{"formula": "Li2ZrN2", "sg": "P-3m1", "xc": "GGA-PBEsol", "V/N [Å³/atom]": 10.0}
{"formula": "orthorhombic Al₃Ga₃P₄As₂", "sg": "No. 25", "case": "-1% uniaxial deformation along [010]", "xc": "SevenNet-l3i5 (machine-learned potential)", "V/N [Å³/atom]": 21.6}
{"formula": "rhombohedral TaBiCd₂O₆", "sg": "No. 148", "case": "under biaxial strain of -3% in the (0001) plane, other dimensions fixed", "xc": "GGA-PBE", "mean nearest-neighbor separation [Å]": 2.055, "distance from bismuth to the closest atom in its first coordination shell [Å]": 2.316, "distance from bismuth to the furthest atom in its first coordination sphere [Å]": 2.316}
{"formula": "orthorhombic ordered TiSi₀.₅Ge₀.₅", "sg": "No. 47", "xc": "GGA-PBEsol", "remark": "without LO-TO splitting", "highest-frequency Γ mode without LO–TO splitting [cm^-1]": 368}
{"formula": "PtGe", "sg": "P63/mmc", "xc": "WC", "remark": "doubtful: it includes the strain energy of another functional's geometry", "energy difference ΔE with respect to the Pnma phase [meV atom⁻¹]": 45.39}
{"formula": "orthorhombic Hf₃CN₂", "sg": "No. 71", "xc": "GGA-PBE", "E_form [eV atom⁻¹]": -1.57}
{"formula": "trigonal ordered Na₁.₅Li₁.₅P", "sg": "No. 156", "xc": "GGA-PBE", "remark": "without LO-TO splitting", "highest-frequency Γ mode without LO–TO splitting [cm^-1]": 348}
{"formula": "NbSnSe4", "sg": "P2/m", "case": "on the lattice of NbSnS4", "xc": "DFT-LDA", "electronic DOS in a window of about ±0.2 eV centered on the Fermi energy [states/eV per atom]": 0.411}
{"formula": "tetragonal Sr₂NaSiI", "sg": "No. 99", "case": "+2.25% shear deformation between [100] and [001]", "xc": "GGA-PBEsol", "mean nearest-neighbor separation [Å]": 3.018, "distance from strontium to the closest atom in its first coordination shell [Å]": 3.059, "distance from strontium to the furthest atom in its first coordination sphere [Å]": 3.421}
{"formula": "orthorhombic ordered W₀.₅Mo₀.₅Si₂", "sg": "No. 65", "xc": "DFT-LDA", "lowest zone-center optical phonon frequency (negative if imaginary) [cm^-1]": 178.9}
{"formula": "AgBiO2", "sg": "R-3m", "xc": "MACE-MPA-0 (machine-learned potential)", "V/N [Å³/atom]": 15.9}
{"formula": "trigonal ordered CdS₀.₂₅Se₀.₅Te₀.₂₅", "sg": "No. 156", "xc": "PET-OMat-S (machine-learned potential)", "K_0 [GPa]": 43}